DFT results

According to DFT-HSE06, Nb2C (space group P-3m1) (-1% biaxial strain in the (11-20) plane) has a calculated electronic band gap of 0.0 eV. Experiment gives unstrained NbC0.5 (alloy, orthorhombic) a band gap of 0 eV (a metal, no gap).

According to revM06, As2O5 (space group P63/mmc) has a calculated electronic band gap of 5.3 eV.

According to TASK, C8H18N2Te4 (space group C2/m, no. 12) has a calculated electronic band gap of 1.3 eV.

At the rVV10 level, C6H12Te2 (space group P-1, no. 2) shows a calculated electronic band gap of 0.9 eV.

According to DFT-PBEsol, ordered Sb3Te0.5Se1.5 (space group Pm, no. 6) has a calculated electronic band gap of 0.0 eV.

At the DFT-HSE06 level, strontium lithium gold oxide (Sr2LiAuO4) (space group P4/mmm, no. 123) shows a calculated electronic band gap of 3.0 eV.

At the r2SCAN+rVV10 level, CsMg3ZnPAs2 (space group Pmm2, no. 25) shows a calculated electronic band gap of 1.4 eV.

At the LC-ωPBE level, hemusite (Cu6SnMoS8) (at 4 gigapascals) shows a calculated electronic band gap of 6.4 eV.